| Formula | Space group | Theory | Computed band gap E_g [eV] |
|---|---|---|---|
| Cu2CdGeSe3Te | Cm | TPSS | 0.00 |
| Nb4CuGa | I422 | HISS | 0.00 |
| InAl6P6As | R3m | HSE06 | 1.81 |
| VTiTaO6 | P42nm | MS0 | 1.15 |